DFT results

Calculations on Pd3Au4Cu(010) surface (C2/m) (slab thickness = 4.0 Å) with HSE06 yield a vacuum work function of 5.2 eV.

Calculations on Ca2ZnGa4Al3 (P-4m2) with vdW-DF-cx yield a DOS within ~0.4 eV of E_F of 0.236 states/eV per atom.

Calculations on NbPd7(100) surface (I4/mmm) (slab thickness = 3.9 Å) with HSE06 yield a vacuum work function of 4.8 eV.

With HISS, we obtain for Ba2YS3(11-20) surface (P-3m1) (slab thickness = 12.5 Å) a DOS within ~0.2 eV of E_F of 0.394 states/eV per atom.

Calculations on a neutral Ta vacancy defect in TaIrCu4 (F-43m) (supercell size: 24 atoms) with mBEEF yield a DOS within ~0.4 eV of E_F of 0.545 states/eV per atom.

Calculations on a neutral Pt vacancy defect (site 2 of 4) in ordered PtS0.5Se0.75Te0.75 (Pm) (24-atom cell, μ_i = μ_i(pure element)) with PBEsol yield a defect formation energy of 2.0 eV.

Calculations on a neutral Sn vacancy in Sr3Ru4Sn4 (I-42m) (33-atom cell, from the pure elements) with HSE06 (remark: doubtful: it includes the strain energy of another functional's geometry) yield a defect formation energy of 3.1 eV.

With SCAN+rVV10, we obtain for Ga8AsN7 (Fm-3m) (remark: doubtful: it includes the strain energy of another functional's geometry) a mixing energy relative to GaN and GaAs in the Fm-3m structure of 300.8 meV per atom.

With HSEsol, we obtain for a (001) surface slab of MgLa3Al (~11 Å slab cut parallel to the {110} planes of the tetragonal parent structure) a DOS within ~0.2 eV of E_F of 0.724 states/eV per atom.

Calculations on RhNi4Cu4(001) surface (I4/mmm) (slab thickness = 3.5 Å) with WC yield a vacuum work function of 4.8 eV.

With r2SCAN+SOC, we obtain for Ti4C3Bi (R-3m) (remark: doubtful: the average over energy may be far from the value at the Fermi level itself, and can even change the other way) a DOS within ~0.4 eV of E_F of 0.551 states/eV per atom.

Calculations on the (110) surface of Sc3HfCu2 (P4/mmm) (4.5 Å film) with vdW-DF yield a DOS within ~0.2 eV of E_F of 1.152 states/eV per atom.

With DD-PBE0, we obtain for a neutral Br vacancy (site 1 of 2) in K2SrSnBr6 (R3) (30-atom cell) a calculated occupied-unoccupied gap of 2.690 eV, a net spin magnetization integrated over the cell of 1 μ_B and a largest atomic spin magnetic moment of 0.389 μ_B.

Calculations on Mn3AuN (Pm-3m) with r2SCAN+rVV10 (remark: not the ground state) yield a DOS within ~0.4 eV of E_F of 0.257 states/eV per atom, a spin polarization near the Fermi level of -13.06 % and a largest atomic spin magnetic moment of 3.437 μ_B.

With r2SCAN50, we obtain for S substituting for O in Mg2GeO4 (Fd-3m) (1 in 32) a calculated width of the largest electronic gap close to E_F of 7.450 eV and a calculated occupied-unoccupied gap of 7.450 eV. Measurements on Mg2GeO4 (spinel, Fd-3m) find an optical gap of 5.1 eV (film, spectroscopic ellipsometry).

Calculations on Mn substituting for Fe in FeRh3Al2 (P4/mmm) (1 in every 4 substituted) with PBEsol yield a DOS within ~0.4 eV of E_F of 0.490 states/eV per atom, a spin polarization near the Fermi level of -42.93 %, a net spin magnetization integrated over the cell of 17.15 μ_B and a largest atomic spin magnetic moment of 3.741 μ_B.

With r2SCAN, we obtain for the (101) surface of TiVAs (P4/nmm) (9.5 Å film) a mean nearest-neighbor separation of 2.482 angstrom, a film thickness measured between the outermost atomic centers of 8.167 angstrom and a shortest nearest-neighbor distance of 2.416 angstrom.

Calculations on TaW3Mo8 (Immm) with HSE06 yield a DOS within ~0.4 eV of E_F of 0.394 states/eV per atom.

With optB88-vdW, we obtain for Sc3IrGa5 (P-62m) a calculated band gap of 0.0 eV.

Calculations on InSbTe2 (R3m) with PBEsol yield an arithmetic mean of the Voigt and Reuss shear moduli of 16.57 GPa, an aggregate Young's modulus Y (VRH) of 42.82 GPa, a C11 of 47.63 GPa, a C12 of 21.39 GPa, a C13 of 28.00 GPa and a C33 of 66.35 GPa.

Calculations on Ni substituting for Fe in Fe2B (I4/mcm) (1 in 16) with PBEsol+DMFT yield a max. long-lived d moment (PM state) of 1.111 μ_B and a max. d-shell μ_inst of 2.011 μ_B.

With PBEsol, we obtain for PtPd5(010) surface (C2/m) (slab thickness = 4.1 Å) a DOS within ~0.2 eV of E_F of 2.727 states/eV per atom.

With r2SCAN+rVV10, we obtain for La substituting for Y in YTaN2 (R-3m) (1 in every 7 substituted) a DOS within ~0.4 eV of E_F of 0.326 states/eV per atom.

Calculations on Li substituting for Zn (next to 4 Ag, 2 Al and 6 Zn) in Ag2Zn5Al (I4/mmm) (1 in every 20 substituted) with r2SCAN yield a lattice constant a of 5.546 angstrom, a length of lattice vector c of 7.827 angstrom, an avg. dopant–NN distance (12 neighbors) of 2.773 angstrom and a relative variation of the volume per atom of -0.469 %.

Calculations on a 2D sheet of TeSe2 (R-3m) (1L) with optPBE-vdW yield a cleavage energy E_cl of 0.3 J m⁻².

Calculations on the (100) surface of Sc4GeO8 (C2/m) (10.1 Å film) with PBEsol yield a γ_surf of 1.2 J m⁻².

Calculations on a neutral Zn vacancy defect (site 2 of 5) in ordered Mg0.375Zn0.625O (R3m) (48-atom cell, μ_i = μ_i(pure element)) with PBEsol yield a defect formation energy of 5.7 eV.

With vdW-DF-cx, we obtain for Hg substituting for Cd (site 3 of 8) in Cd4SSe3 (P3m1) (1 in 24) (remark: doubtful: it includes the strain energy of another functional's geometry) a substitutional energy of 0.6 eV.

Calculations on a (001) surface slab of Pt2NiCu3 (ca. 11 Å thick, in the ordered crystal's own setting, outermost Cu sites occupied by Fe) with PBEsol yield a mean nearest-neighbor separation of 2.545 angstrom, a thickness d from the bottommost to the topmost atom of 9.092 angstrom and a nearest-neighbour separation between a substitutional atom and the host film of 2.529 angstrom.

With PBEsol, we obtain for Zr3Fe(100) surface (Cmcm) (slab thickness = 6.5 Å) a DOS within ~0.2 eV of E_F of 1.164 states/eV per atom.

With r2SCAN, we obtain for Mn2FeAl3(110) surface (P4/mmm) (slab thickness = 8.0 Å) (remark: doubtful) a vacuum work function of 4.7 eV.

Calculations on the (100) surface of GaAl2BN4 (I-4) (8.5 Å film) with mTASK (remark: doubtful: a missing or small moment may come from starting with too little spin, or none) yield a calculated band gap of 0.2 eV.